First-principles data

Hg7Se2Te5 (P1), V substituting for Hg (site 5 of 7), 1 in 14
functional: LDA
remark: doubtful: the moment doesn't fit the electron count, so bands are partly filled on this k-mesh
net μ_spin per cell: 2.865 μ_B
largest single-site spin moment (m_max): 2.825 μ_B

HfZr2Ru3 (P4/mmm, tetragonal), Y-on-Hf substitution (Y_Hf), 1 out of 4
functional: r2SCAN
density of states within about 0.4 eV of the Fermi energy: 0.254 states/eV per atom

Ga7AlAs8 (Cm), neutral As-on-Ga antisite (site 3 of 7), 48-atom cell, from the pure elements
functional: PBEsol
defect formation enthalpy ΔH_f: 2.09 eV

Sc6CuTe2 (P-62m)
functional: PBEsol
density of states within about 0.4 eV of the Fermi energy: 1.121 states/eV per atom

CrCo (001) (Pmma, orthorhombic), 12.9 Å thick layer
functional: r2SCAN-L
density of states within about 0.2 eV of the Fermi energy: 1.182 states/eV per atom

ordered InP0.4As0.6 (Cm, monoclinic), neutral In monovacancy (V_In) (site 5 of 5), 30-atom supercell, referenced to the pure elements
functional: SCAN+rVV10
remark: doubtful: it includes the strain energy of another functional's geometry
defect formation enthalpy ΔH_f: 3.86 eV

RuCo6 (R-3, rhombohedral)
functional: r2SCAN
net spin moment: 1.80 Bohr magnetons per atom

MgSe (Pmmn), S substituting for Se (site 2 of 2), 4.17% S
functional: r2SCAN0
calculated largest gap near E_F: 4.644 eV
calculated electronic gap between occupied and empty levels: 4.644 eV
observed: undoped MgSe (zinc blende, F-43m): band gap 4.05 eV (300 K)

U4CoPt3Sn2 (Amm2, orthorhombic)
functional: SevenNet-0 (machine-learned potential)
highest zone-center phonon frequency of the computed cell: 156.3 cm^-1

Fe4Ni5 (010) (Immm, orthorhombic), 8.8 Å thick layer
functional: PBEsol
remark: doubtful: a label or description may not fit the structure that was computed
surface energy σ: 2.87 J/m^2

La2TiIr4Ge3 (P-4m2, tetragonal), neutral native Ir interstitial (Ir_i), supercell size: 30 atoms
functional: SCAN+rVV10
density of states within about 0.4 eV of the Fermi energy: 0.516 states/eV per atom

Hf2Au3Cu (P4mm), (110) surface, 7.4 Å film
functional: HISS
density of states within about 0.2 eV of the Fermi energy: 0.360 states/eV per atom

ordered Mg0.5Zn0.5Se (Pmn21, orthorhombic)
functional: PBEsol
E_form: -0.93 eV atom⁻¹

ScZrCo2 (Fm-3m, cubic)
functional: r2SCAN
remark: doubtful
density of states within about 0.4 eV of the Fermi energy: 0.402 states/eV per atom
largest single-site spin moment (m_max): 1.264 μ_B

Ti16Cu2Ag9 (C2/m, monoclinic), dopants on mutually distant sites
functional: rMS-RPBEl
density of states within about 0.4 eV of the Fermi energy: 0.841 states/eV per atom

Sr2Pd5P2 (P4/mmm), neutral Sr vacancy (12-fold site), 36-atom cell, from the pure elements
functional: PBEsol
defect formation enthalpy ΔH_f: 3.31 eV

SrCaInN (Cmcm, orthorhombic)
functional: r2SCAN+SOC
average volume per atom: 24.4 Å³ per atom

TaNbO5 (Cm, monoclinic)
functional: MACE-MPA-0 (machine-learned potential)
average volume per atom: 19.2 Å³ per atom

Al2SeS2 (Cc)
functional: SCAN
remark: doubtful: it includes the strain energy of another functional's geometry
E_form: -1.18 eV atom⁻¹

B2 VRu (Pm-3m), Pd substituting for V, 25% Pd
functional: HSE06
density of states within about 0.4 eV of the Fermi energy: 0.693 states/eV per atom

HfPt6Al (P4/mmm, tetragonal)
functional: r2SCAN+SOC
density of states within about 0.4 eV of the Fermi energy: 0.460 states/eV per atom

Sc2AlSi2 (P4/mbm, tetragonal), neutral Si antisite on the Sc site (Si_Sc), 30-atom supercell, referenced to the pure elements
functional: HSE06
remark: doubtful: it includes the strain energy of another functional's geometry
defect formation enthalpy ΔH_f: 3.96 eV

RuPtNi2 (P4/mmm, tetragonal)
functional: PET-OMat-S (machine-learned potential)
K_0: 233 GPa

Co7PdMn4Ga4 (Immm, orthorhombic), dopants on nearby sites
functional: r2SCAN
density of states within about 0.4 eV of the Fermi energy: 0.622 states/eV per atom
spin polarization ratio near the Fermi energy: 9.94 %
net μ_spin per cell: 36.85 μ_B
largest single-site spin moment (m_max): 3.253 μ_B